{"compound": "amorphous Si3N4 with 4.3 F and 4.3 NH per nm²", "system": "reaction RuO4 → RuO4* (in which the surface's N-Si bond parts), 1.16 nm² cell", "method": "r2SCAN+rVV10", "remark": "one patch of a glass that a learned potential made; the slab has a lower form", "dTS(O–Si) of the bond formed in the reaction [angstrom]": 1.96, "N–Si separation at the saddle point for the bond that breaks [angstrom]": 2.31, "lower bound on the imaginary frequency of the transition state [1/cm]": 309}
{"compound": "elementary step MoO2Br2* + * → MoOBr2* + O* on Mo(110)", "method": "r2SCAN+rVV10//rev-vdW-DF2", "remark": "this method puts whole depositions too far uphill", "energy of reaction with all species adsorbed separately [eV]": -0.15}
{"compound": "AlZr", "space_group": "#63", "system": "Zr monovacancy (V_Zr)", "method": "RPBE", "remark": "the same calculation in r2SCAN missed its lab check on diffusion in compounds; its lowest form is Al vacancy plus Al on Zr's site", "c-axis migration barrier [eV]": 1.55, "c-axis diffusion activation energy Q, E_f + Em, stoichiometric composition at 300 °C [eV]": 4.19, "diffusion barrier along [001] with the lowest metastable state along the pathway as the energy zero [eV]": 1.42}
{"compound": "gaseous SeOBr", "system": "name: bromooxoselenium", "method": "ωB97X-D3(BJ)", "harmonic frequency ω_1 (of 3 modes, lowest first) [1/cm]": 220, "harmonic frequency ω_2 (of 3 modes, lowest first) [1/cm]": 315, "harmonic frequency ω_3 (of 3 modes, lowest first) [1/cm]": 974}
{"compound": "one Cl atom on freestanding N-doped porous graphene (one C₆ ring removed, N substituting for the 6 rim atoms)", "system": "at the penetration transition state", "method": "r2SCAN+rVV10", "remark": "within the noise", "harmonic wavenumber of the guest with the sheet held still (3rd highest mode, negative if imaginary) [cm-1]": -89}
{"compound": "rutile SnO2(110) fluorinated to 4.7 terminal and 4.7 bridging F/nm² and then modified by replacing 0.8 O/nm² at 2 F per O removed", "system": "reaction O(surface) + F2(g) → 2 F(surface) + 1/2 O2(g), in-plane supercell area: 1.29 nm2", "method": "HSE06//r2SCAN+rVV10", "remark": "not checked against measurements; a rebuilt layer, which a real surface needn't reach; sensitive to the slab's thickness", "cumulative average reaction energy up to this coverage, starting from zero [eV]": -3.01}
{"compound": "an isolated pair of neutral Si and Ba atoms", "system": "lowest electronic state found, the interaction energy over the bare nuclei's repulsion", "method": "scalar-relativistic r2SCAN", "remark": "not checked against measurements", "screening function at r = 1.2 Å": 0.00781, "screening function at r = 1.3 Å": 0.00576, "screening function at r = 1.4 Å": 0.00415, "screening function at r = 1.5 Å": 0.00293, "screening function at r = 1.6 Å": 0.00201, "screening function at r = 1.8 Å": 0.000842}
{"compound": "Ru(0001) (clean surface)", "system": "reaction Hf(NMe2)4 → Hf(NMe2)3* + NMe2* (Hf(NMe2)4 = tetrakis(dimethylamido)hafnium) at a full inhibitor layer of ethanethiol (bound by EtSH → C2H5S* + ½ H2; 6.3 per nm²), A = 1.57 nm², P = 10 Pa", "method": "transition-state theory on optB88-vdW//r2SCAN+rVV10", "remark": "not checked against measurements; a structure isn't fully relaxed; from a constrained structure, not a true saddle; the final products' energy is unknown; with estimated vibrations", "log10 of the net rate per site in s⁻¹ at 150 °C, for this reaction in the absence of competing ones": -53.5, "log10 of the net rate per site in s⁻¹ at 250 °C, for this reaction in the absence of competing ones": -44.6, "log10 of the net rate per site in s⁻¹ at 350 °C, for this reaction in the absence of competing ones": -38.5}
{"compound": "amorphous multicomponent oxide with In, Ga and Zn cations in a mole ratio of 1:3:2", "system": "O atom (bonded to 1 In, 1 Ga and 1 Zn; 2.63 Å from the defect) at an O vacancy holding one H (charge +1; as H on metal; the missing O was bonded to 1 In, 1 Ga and 2 Zn; nearest metals Ga at 1.7 Å, Zn at 2.1 Å, Zn at 2.3 Å, In at 2.8 Å and Ga at 3.5 Å)", "method": "DFT-r2SCAN", "remark": "not checked against measurements; a learned potential made the glass; without the cell's charged background, about 0.2 eV higher per unit of positive charge; with the core hole its sign may differ", "O 1s binding energy shift in the initial-state approximation, relative to the O mean in the pristine film [eV]": 0.04, "O 1s binding energy shift without final-state effects, relative to the same atom in the absence of the defect [eV]": 0.48}
{"compound": "gas-phase dissociation ZrCl3(SMe) → ZrCl3 + SMe", "method": "ωB97M-V//ωB97X-D3(BJ)", "remark": "not checked against measurements", "dissociation energy at 0 K [eV]": 3.51}
{"compound": "bare Cu(111)", "system": "reaction [C6H6N]* + CoCp2 → C5H5* + [C6H6N]Co(C5H5) (CoCp2 = bis(cyclopentadienyl)cobalt) at a full inhibitor layer of aniline (bound by aniline → C6H6N* + ½ H2; 5.4 per nm²), less one molecule per cell,, 1.48 nm² cell, gas at 10 Pa", "method": "transition-state theory on rev-vdW-DF2//r2SCAN+rVV10", "remark": "not checked against measurements; a lower path may exist; an inhibitor lifts off the surface, over an unknown barrier; from a constrained structure, not a true saddle; the final products' energy is unknown; with estimated vibrations", "log10 of the net rate per site in s⁻¹ at 150 °C, for this reaction in the absence of competing ones": -43.7, "log10 of the net rate per site in s⁻¹ at 250 °C, for this reaction in the absence of competing ones": -35.6, "log10 of the net rate per site in s⁻¹ at 350 °C, for this reaction in the absence of competing ones": -30.1}
{"compound": "amorphous multicomponent oxide with In, Ga and Zn cations in a mole ratio of 1:1:2", "system": "Zn atom (bonded to 4 O; 2.87 Å from the defect) at an O vacancy holding one H (charge -1; as H on metal; the missing O was bonded to 1 In and 2 Zn; nearest metals Zn at 1.9 Å, Zn at 2.3 Å, Zn at 2.9 Å, In at 2.9 Å and Zn at 3.3 Å)", "method": "HSE06 on r2SCAN geometries", "remark": "such values missed their lab check; a learned potential made the glass; it may ionize in a larger cell; metals trap two of the electrons, and in HSE06 such forms are almost never as stable as charge +1; includes a lasting rearrangement of the glass", "⁶⁷Zn quadrupolar coupling constant C_Q [MHz]": -12.2}
{"compound": "tetragonal (P42/nmc) HfO2:Y with Y at a cation-site fraction of 6.25% and compensating V_O at an O-site fraction of 1.56%", "system": "+1% biaxial strain relative to the polar phase's (001) plane, lowest-energy orientation for this phase, one Hf30Y2O63 SQS cell", "method": "r2SCAN+rVV10", "remark": "not checked against measurements; the tetragonal cell is distorted, and is tetragonal only on average", "⟨ε∞⟩": 4.58}
{"compound": "gaseous PtI2", "method": "ωB97M-V//PBE0-D3(BJ)", "remark": "spin-orbit coupling is treated only roughly", "triplet → BS singlet spin-state energy ΔE [kJ/mol]": 21.5}
{"compound": "AlN(0001), with NH2 on three in four of the top Al atoms and NH3 on the rest", "system": "methoxo(methyl)bis(methylcyclopentadienyl)hafnium adsorbed, 1.00 nm² cell", "method": "r2SCAN+rVV10", "remark": "the polar slab has an unscreened field", "shortest adsorbate–surface H–N distance (H of the adsorbate, N of the surface) [angstrom]": 2.50, "net molecular charge in the adsorbed state (Bader partitioning) [e]": -0.03}
{"compound": "4H-SiC", "system": "interstitial Mo atom (Mo_i), total spin moment of 2 μB in the +2 charge state and 1 μB in the +1 charge state", "method": "DFT-HSE06", "remark": "the spin is unsure; the carrier changes its orbital on the way; from an extrapolated curve; such barriers missed their lab check, and real ones can be far lower", "classical thermal barrier for hole capture from the 1D configuration-coordinate model, starting charge state +1 [eV]": 0.28}